Simulation summary

Crystal  Space group  Theory  Formation energy from the elements [eV/atom]
trigonal AgH2Pd2  P-3m1  DFT-r2SCAN  -0.08